- N + Sr system (two neutral atoms in free space), lowest electronic state found, classical scattering by the repulsive part of the potential, by centre-of-mass energy: scalar-relativistic PBE0 (remark: not checked against measurements) diffusion cross section at 100 eV 2.57 Å², diffusion cross section at 300 eV 1.53 Å², diffusion cross section at 1000 eV 0.714 Å², diffusion cross section at 3000 eV 0.312 Å²
- He + As system (two neutral atoms in free space), lowest electronic state found, classical scattering by the repulsive part of the potential, by centre-of-mass energy: scalar-relativistic LDA (remark: not checked against measurements) diffusion cross section at 100 eV 1.36 Å², diffusion cross section at 300 eV 0.655 Å², diffusion cross section at 1000 eV 0.246 Å², diffusion cross section at 3000 eV 0.0892 Å²
- Hg + Pb system (two neutral atoms in free space), lowest electronic state found, classical scattering by the repulsive part of the potential, by centre-of-mass energy: scalar-relativistic ωB97M-V (remark: not checked against measurements) diffusion cross section at 100 eV 6.32 Å², diffusion cross section at 300 eV 4.22 Å², diffusion cross section at 1000 eV 2.48 Å², diffusion cross section at 3000 eV 1.43 Å²
- C + La system (two neutral atoms in free space), lowest electronic state found, classical scattering by the repulsive part of the potential, by centre-of-mass energy: scalar-relativistic CCSD(T) (remark: not checked against measurements; less sure, as one determinant describes the pair poorly) diffusion cross section at 100 eV 2.94 Å², diffusion cross section at 300 eV 1.70 Å², diffusion cross section at 1000 eV 0.803 Å², diffusion cross section at 3000 eV 0.353 Å²
- Mn + Zr system (two neutral atoms in free space), lowest electronic state found, classical scattering by the repulsive part of the potential, by centre-of-mass energy: scalar-relativistic LDA (remark: not checked against measurements) diffusion cross section at 100 eV 3.48 Å², diffusion cross section at 300 eV 2.31 Å², diffusion cross section at 1000 eV 1.33 Å², diffusion cross section at 3000 eV 0.683 Å²
- Zr + I system (two neutral atoms in free space), lowest electronic state found, classical scattering by the repulsive part of the potential, by centre-of-mass energy: scalar-relativistic r²SCAN (remark: not checked against measurements) diffusion cross section at 100 eV 5.80 Å², diffusion cross section at 300 eV 3.56 Å², diffusion cross section at 1000 eV 1.91 Å², diffusion cross section at 3000 eV 1.02 Å²
- an isolated pair of neutral Br and Pb atoms, lowest electronic state found, classical scattering by the repulsive part of the potential, by centre-of-mass energy: scalar-relativistic Hartree-Fock (remark: not checked against measurements) diffusion cross section at 100 eV 5.44 Å², diffusion cross section at 300 eV 3.45 Å², diffusion cross section at 1000 eV 1.96 Å², diffusion cross section at 3000 eV 1.07 Å²
- Ta + Ta system (two neutral atoms in free space), lowest electronic state found, classical scattering by the repulsive part of the potential, by centre-of-mass energy: scalar-relativistic r²SCAN (remark: not checked against measurements) diffusion cross section at 100 eV 4.91 Å², diffusion cross section at 300 eV 3.38 Å², diffusion cross section at 1000 eV 2.08 Å², diffusion cross section at 3000 eV 1.25 Å²
- an isolated pair of neutral Li and Se atoms, lowest electronic state found, classical scattering by the repulsive part of the potential, by centre-of-mass energy: scalar-relativistic CCSD(T) (remark: not checked against measurements) diffusion cross section at 100 eV 1.76 Å², diffusion cross section at 300 eV 0.902 Å², diffusion cross section at 1000 eV 0.359 Å², diffusion cross section at 3000 eV 0.134 Å²
- Ar + Xe system (two neutral atoms in free space), lowest electronic state found, classical scattering by the repulsive part of the potential, by centre-of-mass energy: scalar-relativistic r²SCAN (remark: this method missed its lab check on noble gases' repulsion below 80 eV) diffusion cross section at 100 eV 5.25 Å², diffusion cross section at 300 eV 2.99 Å², diffusion cross section at 1000 eV 1.45 Å², diffusion cross section at 3000 eV 0.698 Å²
- B + Cs system (two neutral atoms in free space), lowest electronic state found, classical scattering by the repulsive part of the potential, by centre-of-mass energy: scalar-relativistic PBE0 (remark: not checked against measurements; the basis may hold a barely bound electron too tightly) diffusion cross section at 1000 eV 0.740 Å², diffusion cross section at 3000 eV 0.308 Å²
- Co + Cd system (two neutral atoms in free space), lowest electronic state found, classical scattering by the repulsive part of the potential, by centre-of-mass energy: scalar-relativistic PBE0 (remark: not checked against measurements) diffusion cross section at 100 eV 4.31 Å², diffusion cross section at 300 eV 2.65 Å², diffusion cross section at 1000 eV 1.43 Å², diffusion cross section at 3000 eV 0.773 Å²
- H + Si system (two neutral atoms in free space), lowest electronic state found, classical scattering by the repulsive part of the potential, by centre-of-mass energy: scalar-relativistic CCSD(T) (remark: not checked against measurements) diffusion cross section at 100 eV 0.697 Å², diffusion cross section at 300 eV 0.246 Å², diffusion cross section at 1000 eV 0.0682 Å²
- S + Lu system (two neutral atoms in free space), lowest electronic state found, classical scattering by the repulsive part of the potential, by centre-of-mass energy: scalar-relativistic LDA (remark: not checked against measurements) diffusion cross section at 100 eV 3.93 Å², diffusion cross section at 300 eV 2.45 Å², diffusion cross section at 1000 eV 1.29 Å², diffusion cross section at 3000 eV 0.666 Å²
- Ne + Te system (two neutral atoms in free space), lowest electronic state found, classical scattering by the repulsive part of the potential, by centre-of-mass energy: scalar-relativistic CCSD(T) (remark: not checked against measurements) diffusion cross section at 100 eV 3.44 Å², diffusion cross section at 300 eV 2.11 Å², diffusion cross section at 1000 eV 1.03 Å², diffusion cross section at 3000 eV 0.484 Å²
- Ar + Sb system (two neutral atoms in free space), lowest electronic state found, classical scattering by the repulsive part of the potential, by centre-of-mass energy: scalar-relativistic r²SCAN (remark: not checked against measurements) diffusion cross section at 100 eV 4.71 Å², diffusion cross section at 300 eV 2.75 Å², diffusion cross section at 1000 eV 1.40 Å², diffusion cross section at 3000 eV 0.681 Å²